HfAlC (hafnium aluminum carbide) [Pmma, #51] | r2SCAN | formation energy from the elements -0.7 eV per atom
Mn₅TeCl₉ [P2₁2₁2, #18] | a study of an altermagnet's splitting in HSE06 (with r2SCAN+rVV10's k-mesh correction) (remark: from a coarse k-mesh) | average altermagnetic spin splitting (HSE06) 0.108 eV
AgAsS [Pnma], (011) surface | r2SCAN+rVV10 | surface energy per unit area 0.5 J/m2
intermetallic NbInSn [Cmce, #64] | r2SCAN | formation energy from the elements -0.1 eV per atom
CoVN₂ (cobalt vanadium nitride) [Pna2₁, #33] | r2SCAN | volumetric mass density 5.34 g/cm^3 | cohesive energy Ec 5.28 eV per atom | Fermi-level density of states 0.258 per eV per atom
intermetallic TaFe₂(210) surface [Fd-3m, #227] | r2SCAN | electron work function 4.0 eV
CaCu5O6 [P42/mmc] | r2SCAN+U | shear modulus 42 GPa | elastic modulus (E) 115 GPa
intermetallic Ru₃Bi₅ [P-3, #147] | r2SCAN+rVV10 | volumetric mass density 10.22 g/cm^3 | decomposition energy (negative if stable) 61 meV/atom | cohesive energy Ec 4.04 eV per atom | Fermi-level density of states 0.42 per eV per atom
iridium(IV) oxide [Pa-3, #205] | r2SCAN | computed bandgap 0.0 eV [observed: IrO2 (rutile, P42/mnm): band gap = 0 eV (metallic, no gap)]
NaCa3Mn4Te8 [R-3m] | r2SCAN | magnetic moment per atom 1.2 Bohr magnetons per atom
ScRh₃O₆ (scandium rhodium oxide) [Pc, #7] | r2SCAN | volumetric mass density 7.19 g/cm^3 | decomposition energy (negative if stable) 26 meV/atom | cohesive energy Ec 5.35 eV per atom
intermetallic InAlSn [P3, #143] | r2SCAN | volumetric mass density 5.40 g/cm^3
Y₃N (yttrium nitride) [P6₃/mcm, #193] | r2SCAN | formation energy from the elements -0.9 eV per atom
Be₂InSi₂N₅ [Pna2₁, #33] | r2SCAN | atomic volume 10 Å3/atom
Ti₂GeO₅ [Pca2₁, #29] | r2SCAN+U | magnetic moment per atom 0.0 Bohr magnetons per atom
CsBiMn₄Te₃ (cesium bismuth manganese telluride) [Amm2, #38] | r2SCAN+rVV10 | magnetic moment per atom 0.0 Bohr magnetons per atom